Computed values

At the ωB97X-D3(BJ) level, gaseous CoCp(CO)(py) (name: carbonyl(cyclopentadienyl)(pyridine)cobalt) (remark: a ground state's spin is unsure) shows a min. Co-C distance (centre to ligand) of 1.819 Å, a largest Co–C separation between centre and ligand of 2.276 Å, a distance between Co and N of 2.182 Å, an angle at Co between C and the center of the Cp ring of 127 deg, a C–Co–N angle of 103 deg and a Cp(centroid)–Co–N angle of 129 deg.